DFT results

indium gallium zinc oxide (space group P2/m), gallium self-interstitial, Ga and Zn ordered in rows, charge +2, spin 1/2, about Cs symmetry, nucleus: In with 4 O at 2.07 to 2.12 Å, 2 Ga at 2.47 to 2.92 Å and 2 Zn at 2.89 Å, part of the defect and with the most spin; DD-PBE0 on HSE06 geometries (remark: this charge is never the stable one); indium-115 quadrupole coupling constant eQV_zz/h: -150 MHz; spin-up minus spin-down electron count in the atom's Voronoi cell: 0.210 electrons
c-diindium trioxide, chromium on the indium site, charge +1, spin 1, on the In site with 6 O at a mean 2.19 Å, about C2 symmetry, nucleus: In with 6 O at 2.13 to 2.26 Å, 3.33 Å from the atom with the most spin, mean of 2 alike; HSE06 hybrid DFT (remark: the sign means little, as η is near 1); indium-115 quadrupole coupling constant eQV_zz/h: 97.0 MHz; asymmetry parameter of the electric-field-gradient (EFG) tensor: 0.97